Computed values

Formula  Symmetry  Case  Method  Remark  Result  expt.
InNaCs₂I₆  No. 123  -  HSE06 hybrid DFT  doubtful: the step to a band edge, which was taken from another method's bands, may not hold here  calculated smallest direct gap 0.805 eV  -
tetragonal TiBaO₃  No. 99  biaxially strained by +0.8% in the (110) plane  DFT-LDA  -  calculated smallest direct gap 2.125 eV  unstrained TiBaO3 (P4mm): smallest direct gap 3.05 eV (298 K, optical absorption)
hexagonal-diamond Ge  No. 194  biaxially strained by -3% in the (0001) plane, cell otherwise fixed  DFT (PBE)  -  mean distance to the nearest neighbour 2.437 Å; shortest distance from Ge to its first shell of neighbours 2.437 Å; longest distance from Ge to its first shell of neighbours 2.479 Å  -
Zr3SiO4  Imm2  -  DFT (PBE)  -  volume 13.0 Å³/atom  -